Calculated properties

RPBE on r²SCAN geometries run on Pd2Si in P-62m, Cd migration by the interstitial mechanism (remark: not checked against measurements; the whole cell distorts, so it may depend on the cell's size; a lower path may be missing) finished: Em in the (001) plane = 3.50 eV, upper bound on the migration barrier for three-dimensional diffusion = 3.69 eV, highest saddle-point energy along the Cd diffusion path relative to bulk Cd = 4.16 eV
RPBE on r²SCAN geometries run on IrO2 in P42/mnm, Mn migration by the vacancy mechanism, on Ir's site, paired with a vacancy of Ir (remark: not checked against measurements; a saddle isn't fully relaxed; a lower path may be missing; activation energies built on it missed their lab check) finished: migration barrier in all three dimensions = 3.82 eV, maximum saddle-point energy of the dopant-moving jumps, with the lowest dopant–vacancy pair as zero = 2.35 eV
HSE run on cubic boron arsenide, Si–vacancy pair moving on the B sublattice, path: the lowest for long-range travel, charge -2 (remark: not checked against measurements) finished: E_mig = 3.79 eV, migration volume ΔVm = ∂Em/∂P = 2.1 Å^3, rate of change of the diffusion barrier with equibiaxial tensile strain in the (001) plane, lowest value over orientations = -107 meV/%, biaxial strain sensitivity of the activation energy for migration, (001) plane, tension positive, signed maximum over orientations = 84 meV/%, lowest (signed) strain coefficient of the migration energy among orientations, under uniaxial tension along [110] = -58 meV/%, maximum strain derivative of the migration barrier over orientations, uniaxial stress along [110] (tensile strain positive) = 67 meV/%
RPBE run on diffusion of the N self-interstitial along the Σ17 (410)[001] symmetric tilt grain boundary in rock-salt TiN (remark: not checked against measurements; may depend on the cell's width) finished: migration barrier along [1-40] = 3.48 eV, excess migration barrier over bulk for the easiest direction = 0.33 eV, migration barrier in the easiest direction minus the bulk's, plus the segregation energy = -3.87 eV
PBEsol on r²SCAN geometries run on RuTi in Pm-3m, Be diffusion via vacancies, replacing ruthenium, with a ruthenium-site vacancy as its partner (remark: not checked against measurements; a structure wasn't relaxed in its final electronic state; an upper bound; activation energies built on it missed their lab check) finished: migration barrier in all three dimensions = 3.92 eV
GGA-PBEsol run on empty Mo site on the Si-terminated C11b MoSi2(112) surface, surface atoms displaced to the lowest-energy structure found in the as-cut cell (remark: the same calculation in r2SCAN missed its lab check on pure metals' adatoms; its lowest form is Si vacancy plus Mo vacancy plus Si adatom; a lower path may exist; a lower form of the defect may exist; may depend on the cell's size; may not be converged with the cell's size; this form of the face wouldn't be stable in equilibrium) finished: migration barrier along [11-1] = 4.41 eV, activation energy for diffusion along [11-1] (formation + migration), stoichiometric crystal at 300 °C = 5.98 eV, ETS − E(lowest metastable state) on the migration path along [11-1] = 4.05 eV
r²SCAN run on Re in P63/mmc, Mn migration by the vacancy mechanism, on Re's site, paired with a vacancy of Re (remark: not checked against measurements) finished: migration barrier in all three dimensions = 1.66 eV, maximum saddle-point energy of the dopant-moving jumps, with the lowest dopant–vacancy pair as zero = 1.17 eV, solute–vacancy binding energy (positive = attractive) = 0.12 eV
RPBE on r²SCAN geometries run on ZrC in Fm-3m, Rh migration by the vacancy mechanism, on Zr's site, paired with a vacancy of Zr (remark: not checked against measurements; a lower path may be missing; activation energies built on it missed their lab check) finished: migration barrier in all three dimensions = 5.43 eV, maximum saddle-point energy of the dopant-moving jumps, with the lowest dopant–vacancy pair as zero = 4.98 eV
r²SCAN run on interstitial-mechanism diffusion of N along the Σ5 (310)/[001] symmetric tilt grain boundary of NiAl (CsCl type) (remark: not checked against measurements) finished: migration barrier along [001] = 0.50 eV, migration barrier along [1-30] = 1.45 eV, excess migration barrier over bulk for the easiest direction = -0.04 eV, migration barrier in the easiest direction minus the bulk's, plus the segregation energy = -1.41 eV
GGA-PBEsol run on diffusion of the O self-interstitial along the (120) twin boundary in monoclinic HfO2, net charge -2 e (remark: the same calculation in r2SCAN missed its lab check; no finite-size charge correction) finished: migration barrier along [001] = 0.33 eV
GGA-PBEsol run on boundary diffusion of the substitutional-Cl/Rh-site-vacancy pair along the Σ3 (111) symmetric tilt boundary with [1-10] tilt axis in CsCl-type RhAl (remark: not checked against measurements; a path might leave an antisite behind) finished: migration barrier along [1-10] = 1.99 eV, migration barrier along [11-2] = 1.99 eV, excess migration barrier over bulk for the easiest direction = -1.71 eV, migration barrier in the easiest direction minus the bulk's, plus the segregation energy = -3.29 eV
r²SCAN run on molybdenum phosphide in P-6m2, Au diffusion via vacancies, replacing molybdenum, with a molybdenum-site vacancy as its partner (remark: not checked against measurements; a structure wasn't relaxed in its final electronic state; a saddle isn't fully relaxed; activation energies built on it missed their lab check) finished: Em in the (001) plane = 3.86 eV, upper bound on the migration barrier for three-dimensional diffusion = 5.49 eV, maximum saddle-point energy of the dopant-moving jumps, with the lowest dopant–vacancy pair as zero = 0.26 eV
r²SCAN run on rutile GeO2 in P42/mnm, Pd migration by the interstitial mechanism, path: the lowest for long-range travel along one line, charge 0 (remark: not checked against measurements) finished: E_mig = 0.19 eV
RPBE run on diffusion of the interstitial N along the coincidence interface of RuAl(110) with O-terminated α-quartz SiO2(0001), periodic interface cell with 10:6 surface cells, 0° between the lattices, SiO2 strain 1.1% × -1% (remark: the same calculation in r2SCAN missed its lab check; an idealized interface; not relaxed in its magnetic state; the interface was relaxed in a higher electronic state) finished: migration barrier along [001] = 1.93 eV, migration barrier along [1-10] = 1.93 eV, excess migration barrier over bulk for the easiest direction = 0.29 eV, migration barrier in the easiest direction minus the bulk's, plus the segregation energy = -1.20 eV
r²SCAN run on Ni2Si in Pnma, Rh migration by the vacancy mechanism, on Ni's site, paired with a vacancy of Ni, axes b < a < c (remark: not checked against measurements; activation energies built on it missed their lab check) finished: migration energy along [010] = 1.29 eV, upper bound on the migration barrier within the (100) plane = 1.89 eV, upper bound on the migration barrier for three-dimensional diffusion = 2.13 eV, maximum saddle-point energy of the dopant-moving jumps, with the lowest dopant–vacancy pair as zero = 1.21 eV
GGA-PBEsol run on diffusion of the pair of substitutional Cu and a vacancy on Si sites in bulk tetragonal WSi2 (remark: the same calculation in r2SCAN missed its lab check) finished: E_mig = 0.65 eV
HSE run on monoclinic ZrO2 in P21/c, Hf migration by the interstitial mechanism, path: the lowest for long-range travel along one line, charge +2 (remark: not checked against measurements) finished: E_mig = 2.58 eV
RPBE on r²SCAN geometries run on trinickel silicide in Pm-3m, Cu interstitial migration (remark: not checked against measurements) finished: Em in the (100) plane = 0.36 eV, migration barrier in all three dimensions = 1.17 eV, highest saddle-point energy along the Cu diffusion path relative to bulk Cu = 3.88 eV, energy cost of the true interstitial over the most stable form, where it replaces a host atom on its site = 0.25 eV, direct interstitial hopping barrier (no intermediate substitutional configuration) = 0.98 eV
r²SCAN run on cubic Sc2O3 in Ia-3, In migration by the interstitial mechanism, path: the lowest for long-range travel, charge +3 (remark: not checked against measurements) finished: E_mig = 1.42 eV
PBEsol on r²SCAN geometries run on tantalum in Im-3m, Rh interstitial migration (remark: not checked against measurements; activation energies built on it missed their lab check) finished: migration energy along [010] = 0.07 eV, migration barrier in all three dimensions = 0.07 eV
RPBE on r²SCAN geometries run on purple plague in Fm-3m, Si diffusion via vacancies, replacing aluminum, with an aluminum-site vacancy as its partner (remark: not checked against measurements; activation energies built on it missed their lab check) finished: migration barrier in all three dimensions = 1.05 eV, maximum saddle-point energy of the dopant-moving jumps, with the lowest dopant–vacancy pair as zero = 1.05 eV
r²SCAN run on cubic yttrium oxide in Ia-3, La–vacancy pair moving on the Y sublattice, path: the lowest for long-range travel, charge -3 (remark: not checked against measurements) finished: E_mig = 2.78 eV
PBEsol on r²SCAN geometries run on tantalum nitride in P-62m, Ga diffusion via vacancies, replacing tantalum, with a tantalum-site vacancy as its partner (remark: not checked against measurements; activation energies built on it missed their lab check) finished: Em in the (001) plane = 4.37 eV, upper bound on the migration barrier for three-dimensional diffusion = 5.18 eV, maximum saddle-point energy of the dopant-moving jumps, with the lowest dopant–vacancy pair as zero = 3.99 eV
RPBE on r²SCAN geometries run on nickel disilicide in Fm-3m, Ge interstitial migration (remark: not checked against measurements) finished: migration barrier in all three dimensions = 0.97 eV, highest saddle-point energy along the Ge diffusion path relative to bulk Ge = 4.89 eV